Computed values

With r2SCAN, we obtain for an In atom (bonded to 5 O; 2.96 Å from the defect) at an O vacancy (charge 0; the missing O was bonded to 1 Ga and 2 Zn; nearest metals Ga at 1.6 Å, Zn at 1.7 Å, Zn at 1.8 Å, In at 3.0 Å and Ga at 3.4 Å) in amorphous multicomponent oxide with In, Ga and Zn cations in a mole ratio of 5:1:3 (remark: not checked against measurements; a learned potential made the glass; with the core hole its sign may differ) an initial-state In 1s binding-energy shift (relative to its element's mean in the defect-free film) of 0.40 eV and an initial-state In 1s binding-energy shift (relative to the same atom without the defect) of -0.14 eV.

With r2SCAN, we obtain for an In atom (bonded to 5 O; 3.43 Å from the defect) at interstitial H (charge +1; as a hydroxyl; nearest metals In at 2.7 Å, Zn at 2.8 Å, In at 2.8 Å, In at 3.1 Å and In at 3.1 Å) in a-InGaZnO4 (cooling rate 270 K/ps) (remark: not checked against measurements; a learned potential made the glass; includes a lasting rearrangement of the glass; without the cell's charged background, about 0.2 eV higher per unit of positive charge; with the core hole its sign may differ) an initial-state In 1s binding-energy shift (relative to its element's mean in the defect-free film) of -0.17 eV and an initial-state In 1s binding-energy shift (relative to the same atom without the defect) of 0.24 eV.

Calculations on an In atom (bonded to 6 O; to 5 O without the defect; 2.70 Å from the defect) at interstitial H (charge -1; as H on metal; nearest metals Zn at 1.6 Å, Zn at 1.7 Å, In at 2.6 Å, In at 2.7 Å and In at 3.5 Å) in amorphous multicomponent oxide with In, Ga and Zn cations in a mole ratio of 3:1:1 with r2SCAN (remark: not checked against measurements; a learned potential made the glass; usually not the lowest form at this charge; includes a lasting rearrangement of the glass; without the cell's charged background, about 0.2 eV higher per unit of positive charge; with the core hole its sign may differ) yield an initial-state In 1s binding-energy shift (relative to its element's mean in the defect-free film) of 0.20 eV and an initial-state In 1s binding-energy shift (relative to the same atom without the defect) of 0.12 eV.

Calculations on an In atom (bonded to 4 O; to 5 O without the defect; 2.53 Å from the defect) at an O vacancy (charge +2; the missing O was bonded to 4 In; nearest metals In at 2.5 Å, In at 2.6 Å, In at 2.6 Å, In at 2.8 Å and In at 3.3 Å) in amorphous In2O3 with r2SCAN (remark: not checked against measurements; a learned potential made the glass; without the cell's charged background, about 0.2 eV higher per unit of positive charge; with the core hole its sign may differ) yield an initial-state In 1s binding-energy shift (relative to its element's mean in the defect-free film) of 0.24 eV and an initial-state In 1s binding-energy shift (relative to the same atom without the defect) of 0.50 eV.

Calculations on an In atom (bonded to 6 O; 3.59 Å from the defect) at an O vacancy holding two H (charge +2; as one H on metal and a hydroxyl; the missing O was bonded to 1 In, 1 Ga and 2 Zn; nearest metals Zn at 1.8 Å, Zn at 2.0 Å, Ga at 2.2 Å, In at 2.9 Å and Zn at 3.3 Å) in amorphous In-Ga-Zn oxide (In:Ga:Zn = 2:1:2) with r2SCAN (remark: not checked against measurements; a learned potential made the glass; without the cell's charged background, about 0.2 eV higher per unit of positive charge; with the core hole its sign may differ) yield an initial-state In 1s binding-energy shift (relative to its element's mean in the defect-free film) of 0.07 eV and an initial-state In 1s binding-energy shift (relative to the same atom without the defect) of 0.10 eV.

Calculations on an In atom (bonded to 5 O; 2.46 Å from the defect) at an O vacancy holding one H (charge -1; as H on metal; the missing O was bonded to 3 In and 1 Zn; nearest metals In at 1.7 Å, In at 2.3 Å, In at 2.5 Å, In at 2.5 Å and Zn at 3.5 Å) in a-InZnO (In:Zn = 1:1) with r2SCAN (remark: not checked against measurements; a learned potential made the glass; it may ionize in a larger cell; metals trap two of the electrons, and in HSE06 such forms are almost never as stable as charge +1; without the cell's charged background, about 0.2 eV higher per unit of positive charge; with the core hole its sign may differ) yield an initial-state In 1s binding-energy shift (relative to its element's mean in the defect-free film) of 0.13 eV and an initial-state In 1s binding-energy shift (relative to the same atom without the defect) of -0.23 eV.

Calculations on an In atom (bonded to 6 O; 3.64 Å from the defect) at an O vacancy (charge 0; the missing O was bonded to 2 In and 1 Ga; nearest metals Ga at 1.6 Å, In at 1.9 Å, In at 2.4 Å, Ga at 3.0 Å and Ga at 3.4 Å) in amorphous In-Ga oxide (In:Ga = 1:2) with r2SCAN (remark: not checked against measurements; a learned potential made the glass; with the core hole its sign may differ) yield an initial-state In 1s binding-energy shift (relative to its element's mean in the defect-free film) of 0.20 eV and an initial-state In 1s binding-energy shift (relative to the same atom without the defect) of -0.32 eV.

Calculations on an In atom (bonded to 5 O; 2.88 Å from the defect) at interstitial H (charge +1; as a hydroxyl; nearest metals In at 2.8 Å, Ga at 2.9 Å, In at 2.9 Å, In at 3.1 Å and In at 3.1 Å) in amorphous In-Ga oxide (In:Ga = 3:1) with r2SCAN (remark: not checked against measurements; a learned potential made the glass; includes a lasting rearrangement of the glass; without the cell's charged background, about 0.2 eV higher per unit of positive charge; with the core hole its sign may differ) yield an initial-state In 1s binding-energy shift (relative to its element's mean in the defect-free film) of 0.46 eV and an initial-state In 1s binding-energy shift (relative to the same atom without the defect) of 0.05 eV.